First-principles data

Task: estimate the DD-PBE0 on HSE06 geometries result for S$_\text{C}$ in 4H-SiC (4H polytype, charge +1, spin 1/2, on the hexagonal site of C, about Cs symmetry, nucleus: C with 4 Si at 1.88 to 1.90 Å, 4.46 Å from the atom with the most spin, mean of 3 alike).
Answer: isotropic HFCC for ¹³C 23.5 MHz, anisotropic ¹³C HFC A$_{aniso}$ (A∥ = A$_{iso}$ + 2A_aniso) 0.89 MHz and site spin magnetisation (Voronoi-cell integration) 0.011 electrons

Q: What does DD-PBE0 on HSE06 geometries give for Ni$_\text{C}$ in diamond (C) (charge -1, spin 3/2, about Td symmetry, nucleus: C with 4 C at 1.52 to 1.55 Å, 3.92 Å from the atom with the most spin, mean of 12 alike)?
A: The isotropic HFCC for ¹³C is 8.18 MHz, the anisotropic ¹³C HFC A$_{aniso}$ (A∥ = A$_{iso}$ + 2A_aniso) is 1.05 MHz and the site spin magnetisation (Voronoi-cell integration) is 0.022 electrons.